Calculated properties

Σ39 (752)[-111] symmetric tilt grain boundary in CsCl-type NiAl
functional: r2SCAN + Landauer transport
remark: this method missed its lab check on pure metals' clean boundaries
specific resistance: 0.802 fΩ m²
average reflection probability R: 45.6 %
conductance per area from the Landauer formula: 0.5684 ×10¹⁵ S/m²

(107) symmetric tilt boundary with tilt axis [010] in C11b MoSi2
functional: LAK + Landauer transport
remark: the same calculation in r2SCAN missed its lab check on pure metals' clean boundaries; sensitive to the cell, as the crystal has few channels
specific resistance: 11.8 fΩ m²
average reflection probability R: 57.6 %
conductance per area from the Landauer formula: 0.04874 ×10¹⁵ S/m²

Σ5 (430)/(100)[001] asymmetric tilt grain boundary in bcc Nb
functional: PBEsol + Landauer transport
remark: the same calculation in r2SCAN missed its lab check; may depend on the cell's size
specific resistance: 0.595 fΩ m²
average electron reflection coefficient, incident from the (430) grain: 52.7 %
average electron reflection coefficient, incident from the (100) grain: 54.0 %
conductance per area from the Landauer formula: 0.8962 ×10¹⁵ S/m²

Σ25 (430)[001] symmetric tilt grain boundary in fcc Al
functional: r2SCAN + Landauer transport
remark: this method missed its lab check
specific resistance: 0.339 fΩ m²
average reflection probability R: 31.8 %
conductance per area from the Landauer formula: 0.9402 ×10¹⁵ S/m²

bcc W(110) / 6 atomic planes of Ta-terminated anti-CdI2-type Ta2N(0001) / bcc W(110) junction, listed bottom to top, 9:8:9 surface-cell match, strain ≤ 2.1%, close-packed rows parallel
functional: LAK + Landauer transport
remark: the same calculation in r2SCAN missed its lab check on sharp joins of pure metals; an idealized interface
specific resistance: 2.49 fΩ m²
average reflection probability R: 63.2 %
conductance per area from the Landauer formula: 0.2532 ×10¹⁵ S/m²

the bcc W(110) / 1 atomic plane of bcc Ta(110) / bcc W(110) junction, listed from the bottom up, strained by up to 2.7%, close-packed rows parallel
functional: r2SCAN + Landauer transport
remark: this method missed its lab check on sharp joins of pure metals; an idealized interface
specific resistance: 0.792 fΩ m²
average reflection probability R: 38.2 %
conductance per area from the Landauer formula: 0.4826 ×10¹⁵ S/m²

[1-210] symmetric tilt grain boundary with boundary plane (10-14) in hcp Ti
functional: r2SCAN + Landauer transport
remark: this method missed its lab check
specific resistance: 2.33 fΩ m²
average reflection probability R: 61.1 %
conductance per area from the Landauer formula: 0.2626 ×10¹⁵ S/m²

Σ49 (853)[-111] symmetric tilt grain boundary in fcc Rh
functional: LAK + Landauer transport
remark: the same calculation in r2SCAN missed its lab check
specific resistance: 0.457 fΩ m²
average reflection probability R: 51.6 %
conductance per area from the Landauer formula: 1.128 ×10¹⁵ S/m²

Σ13 (320)[001] symmetric tilt grain boundary in CsCl-type IrAl
functional: LAK + Landauer transport
remark: the same calculation in r2SCAN missed its lab check on pure metals' clean boundaries; may not be converged
specific resistance: 9.12 fΩ m²
average reflection probability R: 72.0 %
conductance per area from the Landauer formula: 0.07899 ×10¹⁵ S/m²

C11b WSi2(110) / 4 atomic planes of hcp Ru(0001) / C11b WSi2(110) junction, listed bottom to top, 1:3:1 surface-cell match, strain ≤ 2.5%, close-packed rows parallel
functional: PBEsol + Landauer transport
remark: the same calculation in r2SCAN missed its lab check on sharp joins of pure metals; an idealized interface; sensitive to the cell, as the crystal has few channels; a lower structure may exist
specific resistance: 11.0 fΩ m²
average reflection probability R: 60.5 %
conductance per area from the Landauer formula: 0.05502 ×10¹⁵ S/m²

Σ59 (553)[1-10] symmetric tilt grain boundary in fcc Cu
functional: LAK + Landauer transport
remark: the same calculation in r2SCAN missed its lab check
specific resistance: 0.215 fΩ m²
average reflection probability R: 19.6 %
conductance per area from the Landauer formula: 0.9080 ×10¹⁵ S/m²

[1-210] symmetric tilt grain boundary with boundary plane (10-15) in hcp Os
functional: PBEsol+SOC + Landauer transport
remark: the same calculation in r2SCAN missed its lab check
specific resistance: 0.965 fΩ m²
average reflection probability R: 57.9 %
conductance per area from the Landauer formula: 0.5997 ×10¹⁵ S/m²

the asymmetric 48.9° grain boundary (1 -4 0)/(-10 -2 7) (Σ51) in bcc W
functional: LAK + Landauer transport
remark: the same calculation in r2SCAN missed its lab check
specific resistance: 2.00 fΩ m²
average electron reflection coefficient, incident from the (1 -4 0) grain: 61.3 %
average electron reflection coefficient, incident from the (-10 -2 7) grain: 58.1 %
conductance per area from the Landauer formula: 0.2989 ×10¹⁵ S/m²

the Σ73 (830)[001] symmetric tilt grain boundary in fcc Ir
functional: r2SCAN + Landauer transport
remark: this method missed its lab check; may not be converged
specific resistance: 0.751 fΩ m²
average reflection probability R: 60.6 %
conductance per area from the Landauer formula: 0.8063 ×10¹⁵ S/m²

Si-terminated fluorite CoSi2(111) / 7 atomic planes of Ta-terminated rock-salt TaN(111) / Si-terminated fluorite CoSi2(111) junction, stack listed bottom to top, 9:13:9 surface unit cells, maximum strain 0.4%, twist between close-packed rows of successive crystals 14° then 14°, leads aligned
functional: PBEsol + Landauer transport
remark: the same calculation in r2SCAN missed its lab check on sharp joins of pure metals; an idealized interface; a lower structure may exist
specific resistance: 5.43 fΩ m²
average reflection probability R: 82.0 %
conductance per area from the Landauer formula: 0.1510 ×10¹⁵ S/m²

the fcc Ir(111) / 2 atomic planes of hcp Ru(0001) / fcc Ir(111) junction, listed from the bottom up, strained by up to 0.4%, close-packed rows parallel, the two leads aligned
functional: LAK + Landauer transport
remark: the same calculation in r2SCAN missed its lab check on sharp joins of pure metals; an idealized interface
specific resistance: 0.305 fΩ m²
average reflection probability R: 36.3 %
conductance per area from the Landauer formula: 1.189 ×10¹⁵ S/m²